| compound | symmetry | system | functional | remark | result |
|---|---|---|---|---|---|
| CrW₃B₄ | Imm2, no. 44 | -0.75% [100] uniaxial strain | r2SCAN | - | density of states N(E) averaged over approximately EF ± 0.2 eV 0.395 states/eV per atom; strain energy 0.876 meV atom⁻¹; stress along the uniaxial loading direction (positive for tension) -3.679 GPa |
| Au₄NbMg₃ | P4/mmm, no. 123 | - | MS-PBEl | - | density of states N(E) averaged over approximately EF ± 0.2 eV 0.396 states/eV per atom |
| AlCuIr | Imma, no. 74 | - | LDA | - | density of states N(E) averaged over approximately EF ± 0.2 eV 0.424 states/eV per atom |
| AlFe₅Si₄ | P4/mmm, no. 123 | - | HSE06 | - | density of states N(E) averaged over approximately EF ± 0.2 eV 0.121 states/eV per atom |
| InAu₂Pu₂ | P4/mbm, no. 127 | - | PBEsol+SOC | not the ground state | density of states N(E) averaged over approximately EF ± 0.2 eV 2.873 states/eV per atom; maximum site-projected spin moment 4.793 Bohr magnetons; maximum absolute site-resolved orbital moment m_orb 2.780 Bohr magnetons |
| FeMnSe₂ | P4̄m2, no. 115 | - | rev-vdW-DF2 | - | density of states N(E) averaged over approximately EF ± 0.2 eV 0.873 states/eV per atom; average band velocity magnitude at EF 2.357 10⁵ m/s; electron spin polarization in an energy window around EF 6.94 %; maximum site-projected spin moment 1.649 Bohr magnetons |
| Ag₄Ni | Immm, no. 71 | - | PBEsol | - | density of states N(E) averaged over approximately EF ± 0.2 eV 0.507 states/eV per atom; isotropic shear modulus μ (Hill approximation) 36.16 GPa; Young's modulus E in the Hill approximation 99.53 GPa; Hill-averaged Poisson ratio 0.376; isotropic aggregate VP 4.148 km s⁻¹; aggregate shear-wave velocity VS 1.848 km s⁻¹ |
| Ni₃Ir₅ | I4̄m2, no. 119 | -0.8% isotropic strain within the (001) plane | r2SCAN+rVV10 | - | density of states N(E) averaged over approximately EF ± 0.2 eV 1.509 states/eV per atom |
| Al₃Pd₇ | C2/m, no. 12 | - | HSE06 | - | density of states N(E) averaged over approximately EF ± 0.2 eV 0.227 states/eV per atom |
| B2 CuPd | - | - | LDA | - | density of states N(E) averaged over approximately EF ± 0.2 eV 0.993 states/eV per atom; average band velocity magnitude at EF 3.042 10⁵ m/s |
| Ti₇Ir | Fm3̄m, no. 225 | - | PBEsol | doubtful: the average over energy may be far from the value at the Fermi level itself, and can even change the other way | density of states N(E) averaged over approximately EF ± 0.2 eV 1.760 states/eV per atom |
| Ta2NiMo6 | C2/m | - | r2SCAN | - | density of states N(E) averaged over approximately EF ± 0.2 eV 0.834 states/eV per atom |